Crystal  Theory  Remark  Migration energy of the Nb–vacancy pair on Ru sites along [1-100] [eV]  Migration energy of the Nb–vacancy pair on Ru sites along [11-2-6] [eV]
niobium diffusion along the (11-21)[1-100] symmetric tilt grain boundary in hexagonal close-packed ruthenium  GGA-PBEsol  the same calculation in r2SCAN missed its lab check  1.64  1.64